DFT results

crystal	space group	method	remark	top optical phonon [cm⁻¹]
Au3SiTe4	I-42m, No. 121	PET-OMat-S (machine-learned potential)	without LO-TO splitting	285
Sr8NbRuO12	R-3, No. 148	MACE-MPA-0 (machine-learned potential)	without LO-TO splitting	624
Ag2Zn3Ga3	R32, No. 155	DFT-HSE06	without LO-TO splitting	248
Sr2RuAlO6	Fm-3m, No. 225	MACE-MPA-0 (machine-learned potential)	not the ground state; without LO-TO splitting	733
Y3O4Br	P4/mmm	MACE-MPA-0 (machine-learned potential)	without LO-TO splitting	546
WPt4Ag3	I4/mmm	PET-OMat-S (machine-learned potential)	without LO-TO splitting	203
Ti6RhPd	Pm-3, No. 200	DFT-PBEsol	without LO-TO splitting	300
BaLiBi	P63/mmc, No. 194	DFT-PBEsol	without LO-TO splitting	322
LaPdPb2	Cmcm, No. 63	DFT-PBEsol	without LO-TO splitting	186
H5PCl2	Imm2, No. 44	HSE06+D3(BJ)	without LO-TO splitting	2416
ordered InP0.6As0.4	C2, No. 5	PET-MAD-S 1.6 (machine-learned potential)	without LO-TO splitting	322
Hf3Pt	Cmcm, No. 63	DFT-PBEsol	without LO-TO splitting	164
CaCoGe	P4/nmm, No. 129	SevenNet-l3i5 (machine-learned potential)	doubtful: it relaxed to a cell whose proportions differ from the given one's by over 8%; without LO-TO splitting	253
TlScO2	Ima2, No. 46	MACE-MPA-0 (machine-learned potential)	without LO-TO splitting	659
icosahedral boron arsenide (B6As)	-	DFT-PBEsol	without LO-TO splitting	1018
Hf4Ni3Co	Pmmm, No. 47	PET-OMat-S (machine-learned potential)	without LO-TO splitting	153